Calculated properties

When Au on Si's site next to interstitial vanadium (V, which isn't a vacancy) in diamond cubic Si (Fd-3m) (charge -1, spin 3/2, about C3v symmetry, nucleus: Si with 4 Si at 2.32 to 2.43 Å and 1 V at 2.49 Å, 2.49 Å from the atom with the most spin, mean of 3 alike) is calculated with hybrid DFT (HSE06) (remark: sensitive to the k-mesh; the isotropic part lacks core polarization), the ²⁹Si isotropic hyperfine coupling constant is 17.8 MHz and the anisotropic ²⁹Si hyperfine constant b (A∥ = a + 2b) is 0.73 MHz. We ran PBEsol on HSE06 geometries on Pt_Si in 4H-SiC (4H polytype, charge -1, spin 3/2, on the hexagonal site of Si, about C3v symmetry, nucleus: Si with 4 C at 1.84 to 1.90 Å, 3.09 Å from the atom with the most spin, mean of 6 alike) (remark: the isotropic part lacks core polarization) and found that its ²⁹Si isotropic hyperfine coupling constant is -3.84 MHz and its anisotropic ²⁹Si hyperfine constant b (A∥ = a + 2b) is -0.28 MHz.